DFT results

Compound, Space group, Case, Method, Remark, Result
Co2Fe3Mn(0 1 0) slab, Cmmm, 17.9 Å film, r2SCAN meta-GGA, -, surface energy σ 2.7 J/m2
CuBC4N4, P-43m, "Ta substituting for Cu, 1 in 4", GW (G0W0@r2SCAN), doubtful, theoretical maximum bandgap in the neighbourhood of the Fermi energy 1.900 eV
Cd7MgSSe7, P3m1, -, DFT (PBEsol), -, theoretical maximum bandgap in the neighbourhood of the Fermi energy 0.672 eV; theoretical highest occupied to lowest unoccupied eigenvalue gap 0.672 eV
PdCo4Mn(1 1 0) slab, P2/m, 4.4 Å film, r2SCAN meta-GGA, -, net magnetic moment μ 2.0 μB per atom